Task: estimate the PBEsol on r2SCAN geometries result for the recoil ejection of SiF(OH) from the surface of SiO₂ (α-cristobalite) (101) having 4.9 F per nm², with HF added at 0.6 per nm² (kick along the outward normal to the group SiF(OH) as a whole, which has 2 Si-O bonds to the surface and whose Si lies 1.47 Å below the highest atom, 1.63 nm² cell at 0 K) (remark: not checked against measurements).
Answer: unrelaxed removal energy of neutral SiF(OH) (all atoms fixed) 10.65 eV

Q: What does r2SCAN on r2SCAN+rVV10 geometries give for adsorbed MgCp2 (with a ligand detached from its metal) on clean NiSi(010) (Pnma setting, b the shortest axis) (coverage 0.89 per nm²) (remark: the thin slab distorts; the surface is metastable, as it has a lower form; partly dissociated, with a bond stretched by over 18%; at best metastable, as a reacted form is lower)?
A: The work function (WF) of the surface with the adsorbed species is 4.18 eV.

Q: What does r²SCAN give for an unsupported (0001) film with a thickness of 1.28 nm, made of WC [P6̄m2, #187] (9 atomic layers, both faces W-terminated, with 6.8 O atoms/nm² adsorbed in an ordered layer on the top face, 300 K, current along [1-100]) (remark: not checked against measurements)?
A: The ballistic-limit G/W (chemical potential shift Δμ = -0.2 eV) is 5.68 G₀/nm, the ballistic-limit G/W (chemical potential shift Δμ = -0.1 eV) is 5.59 G₀/nm, the ballistic-limit G/W (chemical potential shift Δμ = +0.1 eV) is 5.32 G₀/nm and the ballistic-limit G/W (chemical potential shift Δμ = +0.2 eV) is 4.89 G₀/nm.

Task: estimate the DD-r2SCAN result for O_N–Hᵢ in beta-Si₃N₄ (on the N site with 3 Si neighbours at a mean 1.73 Å, net spin 1 μB at charge -1 and 0 μB at charge -2, in a metastable form at charge -2) (remark: one charge is never the lowest (negative U); a lower electronic state was found; the pair isn't bound at some charges; such barriers missed their lab check, and real ones can be far lower).
Answer: electron capture barrier Eb (classical, CCD, initial charge state q = -1) 0.16 eV, Marcus activation energy for electron capture by the defect in charge state -1 0.14 eV and Marcus barrier for hole capture in charge state -2 2.27 eV

Task: estimate the HSE06-D3(BJ)//r2SCAN+rVV10 result for the etch step (*Si)2(*SiBr)SiBr + Cl2(g) → (*Si)2SiBrCl + *SiBrCl (Cl2 breaking the Si-Si dimer bond) on Br-terminated Si(100)-(2×1) (one Br per dimer atom) (1.18 nm² cell) (remark: its k-points omit Γ, so the gap may be too wide).
Answer: calculated initial thin-slab band gap including surface states 1.93 eV, E_HOMO (slab, before reaction, vs. vacuum) -6.26 eV, LUMO level of the slab before the etch step (E_vac = 0) -4.33 eV and calculated thin-slab band gap including surface states with the products adsorbed 1.91 eV

Q: What does ωB97X-D3(BJ) give for the transition state of the gas-phase ligand exchange Ta((CH3)3CN)(N(CH3)2)3 + BH3 → TaH((CH3)3CN)(N(CH3)2)2 + BH2N(CH3)2 (singlet path, step 2 of 2)?
A: The B–N distance (bond formed in the reaction) is 1.41 Å and the Mayer bond order (MBO) of the B–N bond created during the reaction is 1.30.

Q: What does r²SCAN give for CdS [P6₃mc, #186] (wurtzite structure, in tension along [10-10], other stresses relaxed)?
A: The minimum phonon frequency over q-points commensurate with a small supercell at a tensile strain of 19.4% (excluding acoustic modes at Γ, imaginary given as negative) is 1.04 THz.

Q: What does PBEsol ΔSCF on r2SCAN+rVV10 geometries give for an Al atom (bonded to 3 C, and to O of the surface) of intact adsorbed AlMe3 on bare a-Al₂O₃ (coverage 0.90 per nm²) (remark: not checked against measurements; one small patch, and a learned potential made the glass; at best metastable, as a reacted form is lower)?
A: The Al 2p3/2 BE shift from Al bound to 3 C in gas-phase TMA is -0.43 eV.

Q: What does r2SCAN on r2SCAN+rVV10 geometries give for an N atom (bonded to 2 C) of intact adsorbed pyridine on bare diamond(100), with symmetric dimers (2×1) (coverage 0.99 per nm²)?
A: The Bader charge on N in the ground state is -1.21 e.

Task: estimate the PBEsol on HSE06 geometries result for C_O–Si_Zr in monoclinic ZrO₂ [P2₁/c, #14] (charge +3, spin 1/2, on the O site with 3 Zr at a mean 2.09 Å, about C1 symmetry, nucleus: O with 1 C at 1.37 Å and 2 Zr at 2.14 to 2.21 Å, 1.37 Å from the atom with the most spin).
Answer: isotropic part of the ¹⁷O hyperfine tensor -7.57 MHz, anisotropic ¹⁷O hyperfine coupling constant b (A∥ = a + 2b) -12.3 MHz, nuclear quadrupole coupling constant of ¹⁷O -6.93 MHz and atomic spin population (Voronoi partitioning) 0.080 electrons

Q: What does TASK on r2SCAN+rVV10 geometries give for a shorted capacitor of polar (Pca21) Hf0.5Zr0.5O2 (001) between Ti-ended TiN(111) electrodes (8 cation planes thick, ordered alloy, rock-salt TiN strained to fit the film, abrupt single-domain model, polarization counted from cubic fluorite, with 1 O removed for each outermost cation at its top interface, polarized away from the top interface) (remark: the same calculation in HSE06 missed its lab check; the film became distorted at an interface)?
A: The n-type Schottky barrier with polarisation pointing towards the interface is 0.56 eV.

Task: estimate the ωB97X-D3(BJ) result for the gas-phase protolysis Rh(EtCp)(chd) + N2H4 → Rh(NH2NH)(chd) + EtCpH (EtCpH: 1-ethylcyclopentadiene, chd: 1,3-cyclohexadiene).
Answer: bond length r(Rh–C) (reactant 1, reacting bond) 2.21 Å, Mayer's bond order for the reacting rhodium-carbon bond in the first-listed reactant 1.84, Hirshfeld charge q_Rh in reactant 1 0.33 e, separation between the H and N atoms of the second reactant's reacting bond 1.02 Å and H-N Mayer BO (reacting bond, reactant 2) 0.99

Task: estimate the r2SCAN molecular dynamics result for the gallium recoil atom in GaN [P6₃mc, #186] (wurtzite structure, bonded to 4 N, 192-atom cell at 0 K, kicked about 3° off [000-1], 69° from pointing at a bonded neighbour, on a line that passes 0.2 Å from the N atom 3.2 Å ahead, one trajectory after a recoil of 51.4 eV).
Answer: E_pot(t = 5.66 fs) − E_pot(perfect crystal) 2.14 eV, E_pot(t = 7.57 fs) − E_pot(perfect crystal) 3.23 eV, E_pot(t = 11.44 fs) − E_pot(perfect crystal) 6.42 eV, E_pot(t = 17.5 fs) − E_pot(perfect crystal) 19.43 eV, E_pot(t = 26.08 fs) − E_pot(perfect crystal) 30.28 eV and E_pot(t = 38.18 fs) − E_pot(perfect crystal) 17.48 eV

Q: What does PBE0-D3(BJ)/SMD//B3LYP-D4 with 12 explicit outer waters give for the acid–base equilibrium [Cr(C₂H₄NO₂)(H₂O)₄]²⁺ ⇌ H⁺ + [Cr(C₂H₄NO₂)(OH)(H₂O)₃]⁺ in aqueous medium (ligand, in any protonation state: glycinate) (remark: the same calculation in ωB97M-V/SMD missed its lab check; the method's mean absolute error on like measurements is 2.2 log units)?
A: The dissociation constant (pKa, 25 °C) is 3.0.

Q: What does HSE06 give for Mn on Ga's site in zinc-blende GaP [F-43m] (net spin 4 μB at charge 0 and 5 μB at charge -1)?
A: The charge-state transition level (0/1-) referenced to the VBM is 0.26 eV and the charge-state transition level (0/1-) under the CBM is 1.99 eV.
Experimentally, GaP (F-43m) has a defect level above the valence band of 400 meV (for Mn, acceptor, Mn3+ (d4)) and a defect level above the valence band of 388 meV, or 0.388 eV (for Mn, acceptor).

Task: estimate the r2SCAN ΔSCF result for a Si atom (bonded to 3 O at 1.61 to 1.67 Å and 1 Si at 2.41 Å; 1.5 Å from the defect's centre; 4.2 Å into the amorphous SiO2 from the electrode's outer plane) at an O vacancy (4.1 Å into the amorphous SiO2 from the electrode's outer plane) in a stack of amorphous layers of HfO₂ and SiO₂ between TiN(001) contacts with 1.7 × 10¹⁴ cm⁻² of additional oxygen (remark: atoms' shifts narrowly missed their lab check; one small model of the interface; the stack has a lower, rebuilt form; the oxide's binding energies are probably too high).
Answer: Si 2p CEBE (zero at EF, scale calibrated to one measured line) 103.25 eV

Task: estimate the RPBE//rev-vdW-DF2 result for CH3OH adsorbed on Ru(0001) precovered with 3.1 Me-amd per nm² (1.59 nm² cell, Me-amd: N,N'-dimethylacetamidinate) (remark: the same calculation in rev-vdW-DF2 missed its lab check on clean surfaces; the clean surface's cell may differ in width; it binds differently on the clean surface).
Answer: shift in adsorption energy vs. the clean surface (positive if weaker) 0.24 eV

Task: estimate the r2SCAN+rVV10 result for the reaction B-O + H2 → B-H + H-O of one molecule with one B-O bond in BSG (Si₃₀B₈O₇₂, B:Si = 4:15) (at one 1.37 Å bond picked as typical, with the attacked B bonded to 3 O, and the leaving O to 1 B and 1 Si at an angle of 118° to the bond) (remark: barely checked against measurements; the glass is a bond-switching model; probably about 0.2 eV too low, to judge by coupled cluster on molecules; the attacked bond doesn't fully break).
Answer: transition state energy ETS (referenced to the free gas and pristine glass) 2.07 eV and ETS − E(lowest state of the molecule beside the bond) 1.54 eV

Task: estimate the PBEsol result for Cl at the bcc W Σ9 (221)[11̄0] symmetric tilt GB (one solute atom per 0.90 nm²) (remark: only its sign in r2SCAN was checked against measurements).
Answer: solute-induced change in the work of separation per solute atom in the Rice-Wang model, lowest-energy site on either fracture surface (negative = embrittling) -4.05 eV

Q: What does ωB97X-D3(BJ) give for the transition state of the gas-phase ligand exchange Rh(acac)(cod) + BCl3 → Rh(cod)Cl + BCl2OC(CH3)(CHC(CH3)(O)) (singlet path, step 1 of 2; acac: acetylacetonate, cod: 1,5-cyclooctadiene)?
A: The B–O distance (bond formed in the reaction) is 2.27 Å and the Mayer bond order (MBO) of the B–O bond created during the reaction is 0.17.

Task: estimate the r²SCAN result for an In atom (with a share of the trapped electrons; neighbours O at 2.17, 2.17, 2.22 and 2.32 Å; nearest metal Zn at 2.74 Å; 2.77 Å from the defect) at interstitial H (charge -1; as a hydroxyl; nearest metals Zn at 2.4 Å, Zn at 2.5 Å, Zn at 2.7 Å, Zn at 2.8 Å and In at 2.8 Å) in a-In-Zn-O (cation ratio In:Zn = 1:5) (remark: a learned potential made the glass; it may ionize in a larger cell; metals trap two of the electrons, and in HSE06 such forms are almost never as stable as charge +1; includes a lasting rearrangement of the glass).
Answer: sphere-projected s population difference for the same atom (defective minus defect-free) 0.13

Q: What does RPBE//r2SCAN+rVV10 give for the etch step (*Ge)(*GeH)2GeBr + HF(g) → (*Ge)(*GeH)GeBrF + *GeH2 (HF breaking the Ge-Ge chain bond) on Ge(110), with one H on each top Ge atom (1.36 nm² cell) (remark: r2SCAN+rVV10 missed its lab check on barriers)?
A: The intrinsic activation barrier (referenced to the adsorbed reactants) is 2.56 eV, the ΔE‡ measured from the separated reactants is 2.45 eV and the reverse activation energy is 0.96 eV.

Q: What does HSE06 on r2SCAN geometries give for an O atom (bonded to 4 Zn; 3.04 Å from the defect) at an O vacancy holding two H (charge 0; as two H on metals; the missing O was bonded to 2 Ga and 1 Zn; nearest metals Ga at 1.8 Å, Zn at 2.0 Å, Ga at 2.8 Å, Zn at 3.2 Å and Zn at 3.3 Å) in a-Ga-Zn-O (cation ratio Ga:Zn = 1:5) (remark: such values missed their lab check; a learned potential made the glass; includes a lasting rearrangement of the glass)?
A: The oxygen-17 quadrupolar coupling C_Q is 1.74 MHz.

Task: estimate the PW6B95-D3(BJ)//ωB97X-D3(BJ) result for the gas-phase protolysis WO2Cl2 + (CH3)3CNH2 → WO2((CH3)3CNH)Cl + HCl (remark: the same calculation in ωB97M-V missed its lab check on transition metals' reaction enthalpies).
Answer: heat of reaction ΔH at 298 K 10.9 kJ/mol